| Crystal | Space group | Theory | Remark | Result |
|---|---|---|---|---|
| Na2Ni3O5 | C2/m, #12 | r2SCAN+U | the magnetic order is undecided | net spin moment 0.20 Bohr magnetons per atom |
| caesium magnesium bromide (CsMgBr3) | P6_3/mmc, #194 | r2SCAN+rVV10 | - | E_f -1.91 eV/atom |